DFT results

r2SCAN predicts that a neutral O monovacancy in tetragonal TiZr3Pb4O12 [No. 107] (8d site (0.24, 0, 0.82), O-rich conditions) (remark: Another defect let the crystal relax to a form that is 3 meV per atom lower, so the crystal is unstable at 0 K, and these numbers are for the undistorted form) has a formation energy of 4.96 eV.

r2SCAN predicts that a neutral Y vacancy in Li2Y5In9 [P4/nmm] (site 2c at 0.25 0.25 0.67, Y-rich) has a formation energy of 1.86 eV.

r2SCAN predicts that a neutral B vacancy in LaAl3(BO3)4 [R32] (site 9e at 0.44 0 0.5, B-rich) has a formation energy of 9.31 eV.

r2SCAN predicts that a neutral O monovacancy in beta-Ti4Bi2O11 (4i site at (0.21, 0, 0.05), O-rich conditions) has a formation energy of 3.83 eV.

r2SCAN+rVV10 predicts that a neutral Au monovacancy in triclinic AuPS4 [No. 2] (Wyckoff site 1h, x = 0.5, y = 0.5, z = 0.5, gold-rich growth) has a formation energy of 2.18 eV.

r2SCAN gives a neutral O monovacancy in monoclinic BaNbP2O8 [No. 12] (4i site at (0.31, 0, 0.89), O-rich conditions) a formation energy of 4.59 eV.

r2SCAN predicts that a neutral Sr monovacancy in trigonal Mg2SrN2 [No. 164] (under strontium-rich conditions) has a formation energy of 4.87 eV.

r2SCAN predicts that a neutral O monovacancy in tetragonal Cu4O3 [No. 141] (Wyckoff 4a, (x, y, z) = (0, 0.75, 0.12), O-rich chemical potentials) has a formation energy of 2.75 eV.

r2SCAN gives a neutral O monovacancy in rhombohedral W2Ba3O9 [No. 167] (18e site (0.85, 0, 0.25), under O-rich conditions) a formation energy of 4.56 eV.

r2SCAN predicts that a neutral Au monovacancy in monoclinic Au3Rh2Ba8 [No. 12] (Wyckoff 2a, (x, y, z) = (0, 0, 0), Au-rich chemical potentials) has a formation energy of 1.04 eV.

r2SCAN gives a neutral N monovacancy in tetragonal TaZrN [No. 129] (under nitrogen-rich conditions) a formation energy of 3.67 eV.

r2SCAN gives a neutral Ti monovacancy in tetragonal TiHfN2 [No. 123] (under titanium-rich conditions) a formation energy of 1.81 eV.